- Sr2Rh4AgSb3 (space group No. 115), palladium at the rhodium position (Pd_Rh) (site 1 of 3), 1 of 16 replaced: r²SCAN+SOC density of states within about 0.4 eV of the Fermi level 0.632 states/eV per atom
- Ca3InNSb2 (space group Immm), neutral In vacancy, 35-atom cell: HSE06 density of states within about 0.4 eV of the Fermi level 0.436 states/eV per atom
- ScHfPt4In2 (space group No. 187): PBEsol density of states within about 0.4 eV of the Fermi level 0.505 states/eV per atom
- B2 nickel monoaluminide, vanadium at the nickel position, 1 of 16 replaced: LDA density of states within about 0.4 eV of the Fermi level 0.537 states/eV per atom
- Sc4Ru3Pd (space group No. 123): TM density of states within about 0.4 eV of the Fermi level 0.587 states/eV per atom
- BaCuF6 (space group No. 166): r2SCAN density of states within about 0.4 eV of the Fermi level 0.348 states/eV per atom, spin polarisation near the Fermi level 88.24 %, largest spin moment on one atom 0.607 μB
- Si7C (space group No. 8), gallium at the carbon position (Ga_C) (site 2 of 2), 1 of 4 replaced: LDA density of states within about 0.4 eV of the Fermi level 0.145 states/eV per atom
- RuRhCr2P4 (space group No. 6): HSE06 (remark: not the ground state; doubtful: the cell isn't fully relaxed) density of states within about 0.4 eV of the Fermi level 0.246 states/eV per atom, spin polarisation near the Fermi level -20.30 %, largest spin moment on one atom 2.695 μB
- Zr2GaSb3 (space group P-4m2): vdW-DF3-opt2 density of states within about 0.4 eV of the Fermi level 0.388 states/eV per atom
- HfAs (space group No. 160): v2-sregTM density of states within about 0.4 eV of the Fermi level 0.286 states/eV per atom
- Fe5Al8 (space group No. 217), nickel at the aluminum position (Ni_Al) (11-fold site), 1 of 16 replaced: PBEsol density of states within about 0.4 eV of the Fermi level 0.586 states/eV per atom, spin polarisation near the Fermi level -37.04 %, net spin moment of the cell 15.4 μB, largest spin moment on one atom 2.068 μB
- Mg12In3Bi (space group No. 123), zinc at the magnesium position (Zn_Mg) (site 1 of 5), 1 of 24 replaced: PBEsol (remark: doubtful) density of states within about 0.4 eV of the Fermi level 0.380 states/eV per atom
- Co2NiCu5 (space group No. 25): PBEsol density of states within about 0.4 eV of the Fermi level 0.786 states/eV per atom, spin polarisation near the Fermi level -40.42 %, largest spin moment on one atom 1.617 μB
- Nb4NiPt (space group No. 99): HISS density of states within about 0.4 eV of the Fermi level 0.648 states/eV per atom, energy of mixing from Nb2Pt and Nb2Ni in the P4/nmm structure -7.334 meV/atom
- Ca3Zn (space group Cmcm), neutral Ca vacancy (6-fold site), 24-atom cell: r²SCAN+D3(BJ) density of states within about 0.4 eV of the Fermi level 0.973 states/eV per atom
- ordered Zr0.875Ti0.125N (space group No. 123), neutral nitrogen monovacancy (V_N) (site 3 of 4), calculated in a cell of 32 atoms: OFR2 density of states within about 0.4 eV of the Fermi level 0.376 states/eV per atom
- MoBiO4 (space group Pnc2): r²SCAN+SOC density of states within about 0.4 eV of the Fermi level 0.169 states/eV per atom, largest spin moment on one atom 0.788 μB, largest orbital moment on one atom, in size 0.020 μB
- ZrNi12 (space group No. 139): PBEsol density of states within about 0.4 eV of the Fermi level 1.544 states/eV per atom, spin polarisation near the Fermi level -39.94 %, largest spin moment on one atom 0.465 μB
- Y6FeTe2 (space group No. 189): HSE12s density of states within about 0.4 eV of the Fermi level 0.701 states/eV per atom, spin polarisation near the Fermi level 12.56 %, largest spin moment on one atom 3.140 μB
- MgYSn2 (space group I-42m), neutral Mg vacancy, 32-atom cell: HSE06 density of states within about 0.4 eV of the Fermi level 0.284 states/eV per atom
- BaHg2Ga3 (space group No. 191): r2SCAN density of states within about 0.4 eV of the Fermi level 0.381 states/eV per atom
- CsCl-type RhIn, bismuth at the rhodium position (Bi_Rh), 1 of 16 replaced: LDA density of states within about 0.4 eV of the Fermi level 0.543 states/eV per atom
- palladium triphosphide (space group No. 204), sulfur at the phosphorus position (S_P), 1 of 24 replaced: HSE06 density of states within about 0.4 eV of the Fermi level 0.300 states/eV per atom
- TaPt (space group Pmma), neutral Pt-on-Ta antisite (site 1 of 2), 24-atom cell: HSE06 density of states within about 0.4 eV of the Fermi level 0.457 states/eV per atom
- Be7FeCu8 (space group No. 65), middle dopant pair: LDA density of states within about 0.4 eV of the Fermi level 0.405 states/eV per atom, spin polarisation near the Fermi level -33.72 %, net spin moment of the cell 3.81 μB, largest spin moment on one atom 1.979 μB
- SrTa3O6 (space group No. 160), neutral tantalum monovacancy (V_Ta), calculated in a cell of 50 atoms: rMS-RPBEl density of states within about 0.4 eV of the Fermi level 0.352 states/eV per atom
- PtNi2Si3 (space group No. 160): r2SCAN density of states within about 0.4 eV of the Fermi level 0.393 states/eV per atom
- Ca5Mg4Al (space group P4/mmm), neutral Ca vacancy (site 1 of 3), 40-atom cell: HSE06 density of states within about 0.4 eV of the Fermi level 0.617 states/eV per atom
- Zr2PdNi3Al2 (space group P3m1): r²SCAN+SOC density of states within about 0.4 eV of the Fermi level 0.576 states/eV per atom
- WAl5 (space group No. 182), cobalt at the tungsten position (Co_W), doped with 25% cobalt: LDA+SOC density of states within about 0.4 eV of the Fermi level 0.328 states/eV per atom
- ordered Sn0.5Si3.5C (space group No. 8), neutral silicon monovacancy (V_Si) (site 4 of 7), calculated in a cell of 30 atoms: r2SCAN (remark: doubtful: a missing or small moment may come from starting with too little spin, or none) density of states within about 0.4 eV of the Fermi level 0.192 states/eV per atom
- titanium monosulfide (space group No. 187), iodine at the sulfur position (I_S), 1 of 27 replaced: LDA density of states within about 0.4 eV of the Fermi level 0.388 states/eV per atom